DFT results

| compound | space group | functional | result |
|---|---|---|---|
| CaSrF2 | R-3m, no. 166 | optB86b-vdW | average DOS within approximately ±0.2 eV of the Fermi level 0.239 states/eV per atom |
| CoPtIrTi | Pmmm, no. 47 | DFT-HSE06 | average DOS within approximately ±0.2 eV of the Fermi level 0.276 states/eV per atom; avg. Fermi velocity v_F 5.835 10⁵ m/s; VRH shear modulus G 175.9 GPa; E_VRH 436.2 GPa; Poisson's ratio (Voigt–Reuss–Hill average) 0.240; isotropic aggregate V_P 5.790 km s⁻¹ |
| IrSrAs | P63/mmc, no. 194 | DFT-r2SCAN | average DOS within approximately ±0.2 eV of the Fermi level 0.763 states/eV per atom; direction-averaged Drude plasma frequency 5.080 eV; ħω_p,ab 6.088 eV; unscreened plasma frequency along c 1.809 eV; directionally averaged resistivity–mean free path product 11.88 10⁻¹⁶ Ω m²; ab-plane ρ × λ 8.479 10⁻¹⁶ Ω m² |
| ScTiO | P4/nmm | DFT-r2SCAN | average DOS within approximately ±0.2 eV of the Fermi level 0.714 states/eV per atom; direction-averaged Drude plasma frequency 3.936 eV; ħω_p,ab 4.086 eV; unscreened plasma frequency along c 3.617 eV; directionally averaged resistivity–mean free path product 11.36 10⁻¹⁶ Ω m²; ab-plane ρ × λ 10.77 10⁻¹⁶ Ω m² |